First-principles data

matlockite (PbFCl), (100) slab, 8.1 Å thick film; revPBE (remark: doubtful: it includes the strain energy of another functional's geometry); E_surf: 0.1 J/m2
ordered ScSbSeS0.5Te1.5, 2D sheet; GGA-PBE (remark: doubtful); valence band maximum below the vacuum level: 5.4 eV
SnGe2O6 (C2/c), (001) surface, 5.3 Å film; r²SCAN; E_surf: 1.4 J/m2
ordered InTe0.5Se0.25S0.25 (Cm), 2D sheet, layer count 1; PBE+D3(BJ); average nearest-neighbour interatomic distance: 2.703 angstrom; vertical distance between the top and bottom atoms: 5.525 angstrom; a-axis length: 4.119 angstrom; length of lattice vector b: 7.130 angstrom